Calculated properties

Q: What does rev-vdW-DF2 give for dissociation of adsorbed CH3CH2CH2 into CH3CHCH2* and H* on Al-terminated Al3Ti(110) (remark: this method missed its lab check)?
A: The barrier height from the adsorbed reactant to the transition state is 1.10 eV.

Task: estimate the optB86b-vdW on r2SCAN geometries result for vacancy-mediated migration of Mo in iridium (Ir) in Fm-3m (on Ir's site, paired with a vacancy of Ir) (remark: not checked against measurements; a lower, disordered structure isn't counted).
Answer: migration barrier in all three dimensions 2.81 eV, E_saddle,max (solute hops) − E_min (solute–vacancy pair) 2.81 eV and solute–vacancy binding energy (positive = attractive) -0.09 eV

Task: estimate the DFT (r2SCAN) result for the Ti–vacancy pair moving on the Ga sublattice in 3C-gallium monophosphide (path: the lowest for long-range travel, charge -2) (remark: not checked against measurements).
Answer: migration energy 1.96 eV, migration volume (positive if pressure raises the barrier) 0.5 Å^3, dE_m/dε for in-plane biaxial strain, (001) plane (ε > 0 in tension, min. over orientations) -54 meV/%, biaxial strain sensitivity of the activation energy for migration, (001) plane, tension positive, signed maximum over orientations 59 meV/%, lowest (signed) strain coefficient of the migration energy among orientations, under uniaxial tension along [110] -41 meV/% and (∂Em/∂ε)_max over orientations, uniaxial stress along [110], tension positive 49 meV/%

Q: What does r2SCAN+rVV10 give for isopropoxodimethylaluminium adsorbed on a full inhibitor layer of acetic acid (bound by AcOH → C2H3O2* + ½ H2; 6.7 per nm²) on pristine Cu(111) (1.48 nm² cell) (remark: the inhibitors move aside, over an unknown barrier)?
A: The shortest C–Cu distance between the molecule and the surface (C in the molecule, Cu in the surface) is 2.11 angstrom, the shortest Al–O distance between the molecule and an inhibitor (Al in the molecule, O in the inhibitor) is 1.79 angstrom, the height of the precursor Al atom above the topmost heavy atom of the undisturbed layer is 0.0 angstrom and the net Bader charge of the adsorbed molecule is 0.39 e.

Q: What does rev-vdW-DF2 give for scission of surface-bound Ru(C2H5)Cl3 into surface-bound RuCl3 and C2H5 on Ru(0001) (remark: this method puts whole depositions too far uphill)?
A: The reaction energy relative to isolated adsorbed species, without coadsorbate interactions is 0.24 eV.

Q: What does DFT (r2SCAN) give for an O atom (bonded to 3 In and 1 Ga; to 2 In and 1 Ga without the defect; 2.74 Å from the defect) at an O vacancy holding one H (charge -1; as H on metal; the missing O was bonded to 2 In and 1 Ga; nearest metals Ga at 1.6 Å, In at 1.9 Å, In at 2.3 Å, In at 3.2 Å and Zn at 3.3 Å) in amorphous InGaZnO_x (In/Ga/Zn molar ratio 1/2/1) (remark: not checked against measurements; a learned potential made the glass; metals trap two of the electrons, and in HSE06 such forms are almost never as stable as charge +1; without the cell's charged background, about 0.2 eV higher per unit of positive charge; with the core hole its sign may differ)?
A: The O 1s binding energy shift in the initial-state approximation, relative to the O mean in the pristine film is 0.35 eV and the ΔEB(O 1s, initial state) with respect to the same site in the defect-free cell is -0.05 eV.

Q: What does ωB97M-V//ωB97X-D3(BJ) give for the unimolecular decomposition TaCl3(OH)⁻ → Cl⁻ + TaCl2(OH) in vacuum (remark: not checked against measurements; spin-contaminated; a ground state's spin is unsure)?
A: The E_diss at 0 K is 2.28 eV.

Task: estimate the RPBE//rev-vdW-DF2 result for atomic nitrogen overlayer on the cobalt (0001) surface (0.85 nm² cell) (remark: not checked against measurements).
Answer: average formation energy per adsorbate at a coverage of 14.1 nm⁻², relative to gas-phase N2 0.76 eV, average formation energy per adsorbate at a coverage of 15.3 nm⁻², relative to gas-phase N2 0.93 eV and average formation energy per adsorbate at a coverage of 16.5 nm⁻², relative to gas-phase N2 1.07 eV

Q: What does HSE06//r2SCAN+rVV10 give for the reaction HBr(g) → HBr(surface, split or whole) on initially bare wurtzite ZnO(10-10), after adsorbing 6.0 HBr per nm² (1.34 nm² cell) (remark: not checked against measurements; a rebuilt layer, which a real surface needn't reach)?
A: The cumulative average reaction energy up to this coverage, starting from zero is -1.93 eV and the mean energy change of the reaction on going from 4.5 nm⁻² to this coverage is -1.06 eV.

Q: What does DFT (r2SCAN) give for an H atom (neighbours Ga at 1.64 Å (which has 3 O), In at 2.22 Å (4 O), In at 2.38 Å (5 O); nearest O at 2.60 and 2.63 Å) at an O vacancy holding two H (charge 0; as two H on metals; the missing O was bonded to 2 In, 1 Ga and 1 Zn; nearest metals Ga at 1.8 Å, In at 2.2 Å, In at 2.3 Å, Zn at 2.3 Å and In at 3.6 Å) in a-InGaZnO4 (cooling rate 270 K/ps) (remark: such values missed their lab check, which had only other elements; a learned potential made the glass)?
A: The ²H QCC (C_Q) is 0.056 MHz and the quadrupolar asymmetry parameter ηQ is 0.21.

Q: What does ωB97M-V/SMD//B3LYP-D4 give for the TS3 structure on the aqueous-phase pathway for Si–O scission of SiF3-OSiH3 (a molecular model of SiO2) by the OH⁻ anion (3 further explicit waters, etchant at 1 mol/L, associative path; at this point: 2 H transfers)?
A: The bond order (Wiberg) of the Si–O linkage to the departing fragment is 0.43, the intrinsic atomic orbital partial charge on the central silicon atom is 1.92 e and the IAO charge on the leaving O is -0.93 e.

Task: estimate the LAK result for substitutional La on the Ti site in the TiN(001)/m-HfO2(010)/TiN(001) MIM stack, O-rich by 3.7 per nm² (in the electrode's outer plane at interface 1, at a site bonded to 5 N + 1 O, 9.4×10¹³ per cm²) (remark: one site in one model; not checked against measurements).
Answer: formation energy at the electrode Fermi level, referenced to dhcp La and hcp Ti 2.51 eV

Q: What does LAK on r2SCAN geometries give for an O atom (bonded to 3 In and 1 Zn; 3.56 Å from the defect) at interstitial H (charge +1; as a hydroxyl; nearest metals Zn at 2.5 Å, Zn at 2.6 Å, Zn at 2.6 Å, Zn at 2.7 Å and Zn at 2.7 Å) in non-crystalline In-Zn oxide of metal composition In:Zn = 1:1 (remark: such values missed their lab check; a learned potential made the glass; the structure isn't a minimum in HSE06; includes a lasting rearrangement of the glass)?
A: The oxygen-17 quadrupolar coupling C_Q is 3.24 MHz.

Task: estimate the DFT-PBEsol result for the Σ5 (310)[001] symmetric tilt coincidence-site-lattice boundary in CsCl-type IrAl with Cl occupying the Al site (1 solute atom per 0.85 nm²) (remark: not checked against measurements; the solute relaxes over 1 Å off that site).
Answer: minimum segregation energy over all sites, relative to a substitutional site in bulk IrAl (negative if bound) -2.26 eV

Q: What does scalar-relativistic MP2 give for an isolated pair of neutral Cr and Xe atoms (lowest electronic state found, relative to the separate atoms) (remark: not checked against measurements)?
A: The interaction energy at a separation of 3.25 Å is 0.034 eV.

Q: What does harmonic transition-state theory on rev-vdW-DF2 give for the reaction AlH(CH3)2Cl* + RuCl3* → Ru(CH3)Cl3* + AlH(CH3)Cl* on the Al-terminated RuAl(100) surface (remark: this method missed its lab check on barriers; the barrier may be too low, as DFT didn't follow the whole path)?
A: The log10 of the reverse reaction rate per site in s⁻¹ at unit coverages and 300 °C is 6.3.

Q: What does ωB97X-D3(BJ) give for the reactant complex of the gas-phase oxygen transfer RhCl(CO)2 + N2O → RhOCl(CO)2 + N2 (singlet)?
A: The entropy with respect to the infinitely separated reactants (298 K, 1 bar) is -145.7 J/(mol K), the r_Rh–N (extra reactant–reactant bond) is 2.12 angstrom, the Mayer bond index of the additional Rh–N bond joining the two reactants is 0.22 and the net Hirshfeld charge on the first reactant moiety is -0.14 e.

Q: What does r2SCAN molecular dynamics give for a recoiling Si atom in SiO2 (α-quartz structure, bonded to 4 O, 180-atom cell at 0 K, kicked along [-0.76 1 -0.24 0.7], 9° from pointing at a bonded neighbour, on a line that passes 0.2 Å from the O atom 1.6 Å ahead, one trajectory after a recoil of 29.7 eV)?
A: The excess potential energy over the defect-free crystal at t = 3.94 fs is 11.70 eV, the excess potential energy over the defect-free crystal at t = 5.61 fs is 13.23 eV, the excess potential energy over the defect-free crystal at t = 7.4 fs is 10.30 eV, the excess potential energy over the defect-free crystal at t = 11.41 fs is 11.14 eV, the excess potential energy over the defect-free crystal at t = 16.92 fs is 13.15 eV and the excess potential energy over the defect-free crystal at t = 24.98 fs is 15.68 eV.

Task: estimate the DFT-PBEsol result for Sc-doped tetragonal (P42/nmc) Hf0.5Zr0.5O2 with Sc on 12.5% of cation sites and compensating vacancies on 3.12% of O sites (clamped to the polar phase's (111) plane at -2% biaxial strain, in its own lowest orientation, one quasi-random Hf14Zr14Sc4O62 cell) (remark: not checked against measurements).
Answer: calculated VBM–CBM gap (counting any defect levels) 4.09 eV

Q: What does ωB97M-V//ωB97X-D3(BJ) give for the unimolecular decomposition GaF(OH)2⁻ → F⁻ + Ga(OH)2 in vacuum (remark: not checked against measurements)?
A: The E_diss at 0 K is 2.91 eV.

Task: estimate the r2SCAN+rVV10 result for monoclinic (P21/c) HfO2 with Si on 6.25% of the cation sites and uncompensated vacancies on 1.56% of the O sites (stress-free, one quasi-random Hf30Si2O63 cell) (remark: not checked against measurements).
Answer: total energy relative to the ferroelectric orthorhombic phase (Pca21) -46.2 meV per formula unit

Q: What does B3LYP-D4/C-PCM give for the aqueous cleavage of the Si-N bond of Si(OH)3-NHSiF3 (a cluster model of silicon nitride) by HF with H3O⁺ (3 further explicit waters, etchant at 1 mol/L, its parts already together, associative path) (remark: this method missed its lab check; ωB97M-V's Si-N barriers are far below those from measured etch rates)?
A: The ΔG at 25 °C from the lower to the upper of the two points defining the ωB97M-V barrier is 54.0 kJ mol⁻¹.

Q: What does PBE0-D3(BJ)//ωB97X-D3(BJ) give for gaseous TaBr (name: tantalum monobromide) (remark: not checked against measurements; a ground state's spin is unsure)?
A: The adiabatic EA is 1.37 eV.

Q: What does HSE06 on r2SCAN geometries give for Ru dissolved interstitially in low-k organosilicate glass (SiCOH) with two CH3 groups for every three Si (Fermi level at mid-gap) (remark: not checked against measurements; the glass is a bond-switching model)?
A: The q of the most stable charge state is 0.00 e.